1. TaCrCN (Pmm2): SCAN electronic density of states near the Fermi level (within about 0.2 eV) 0.186 states/eV per atom, average electron speed at the Fermi level 3.296 10⁵ m/s
2. TiNi$_{2}$Zn (Pmmm): DFT (LDA) electronic density of states near the Fermi level (within about 0.2 eV) 0.849 states/eV per atom, average electron speed at the Fermi level 3.020 10⁵ m/s
3. Si$_{4}$Ge$_{3}$C (P-43m), +2% uniaxial strain along [111]: DFT (PBE) electronic density of states near the Fermi level (within about 0.2 eV) 0.062 states/eV per atom, energy difference ΔE with respect to the unstrained lattice 4.057 meV per atom, stress along the uniaxial loading direction (positive for tension) 3.542 GPa
4. ScBiTi2O6 (P4/mmm): DFT (PBEsol) electronic density of states near the Fermi level (within about 0.2 eV) 0.780 states/eV per atom, degree of spin polarisation around E$_{F}$ 13.55 %, highest spin magnetic moment among all atomic sites 0.153 Bohr magnetons
5. Sr$_{2}$TiNbO$_{6}$ (P4/mmm), -1.5% biaxial strain in the (001) plane: DFT (PBE) electronic density of states near the Fermi level (within about 0.2 eV) 0.204 states/eV per atom, energy difference ΔE with respect to the unstrained lattice 7.273 meV per atom, mean in-plane stress σ$_{∥}$ (positive = tensile) -6.031 GPa
6. rutile-type WO$_{2}$: DFT (LDA) electronic density of states near the Fermi level (within about 0.2 eV) 0.297 states/eV per atom
7. Pb2Ge2C (Cm): RPBE (remark: doubtful) electronic density of states near the Fermi level (within about 0.2 eV) 0.247 states/eV per atom
8. AgAu$_{2}$Sn (F-43m): DFT (LDA) electronic density of states near the Fermi level (within about 0.2 eV) 0.263 states/eV per atom, average electron speed at the Fermi level 9.659 10⁵ m/s
9. AlGa (P4/mmm), at 4 GPa: DFT (LDA) (remark: doubtful) electronic density of states near the Fermi level (within about 0.2 eV) 0.352 states/eV per atom
10. VTaSi$_{2}$ (Pmmm), at 10 GPa: DFT (LDA) electronic density of states near the Fermi level (within about 0.2 eV) 0.584 states/eV per atom
11. PdCo2NiO4 (P2/m), -2.25% biaxial strain in the (100) plane: DFT (PBE) (remark: doubtful) electronic density of states near the Fermi level (within about 0.2 eV) 0.264 states/eV per atom
12. RuCu (Pm-3m): DFT (LDA) electronic density of states near the Fermi level (within about 0.2 eV) 1.141 states/eV per atom, average electron speed at the Fermi level 4.057 10⁵ m/s, G$_{VRH}$ 80.53 GPa, Young's modulus E in the Hill approximation 219.8 GPa, elastic stiffness constant C$_{12}$ 260.0 GPa, elastic stiffness constant C$_{44}$ 201.4 GPa